Computed values

SrIn2CdCl6 (R3, #146)
functional: LDA
remark: doubtful: it relaxed to a cell whose proportions differ from the given one's by over 8%
electron effective mass: 0.93 mₑ

arsenic trisulfide (Pnma, #62), lattice fixed to that of Sb2S3
functional: r²SCAN+D3(BJ)
electron effective mass: 0.39 mₑ